Within DFT (r2SCAN), the (100) surface of Ir3Ta (space group Pm-3m) (L12 structure, 15.6 Å slab, relaxed in the 1×1 cell, cut between atomic planes 1.95 Å apart, with Ir and Ta outermost on one side and Ir on the other, on the side cut with Ir and Ta outermost, for the Ir atom 1.87 Å below the outermost atom) is found to have an out-of-plane displacement Δz from the bulk site (positive outward) of 0.01 Å, an in-plane displacement from the bulk position of 0.00 Å, a Bader effective charge Q of -0.57 e and a nearest Ir–Ta separation of 2.696 Å.